Calculated properties

| formula | space group | theory | result |
|---|---|---|---|
| Ta2SrO6 | Pbam, no. 55 | r2SCAN, of the electrons alone, at long wavelengths | real part of the refractive index 2.091; optical anisotropy Δn 0.207 |
| SnP2O4F5 | P4/nnc, no. 126 | r2SCAN+rVV10 | formation enthalpy -2.52 eV per atom |
| ordered Na0.25Li0.75I | R-3m, no. 166 | r2SCAN | high-frequency dielectric constant 3.68 |
| TiLi2O3 | Cmc21, no. 36 | r2SCAN | total magnetic moment per atom 0.00 μB per atom |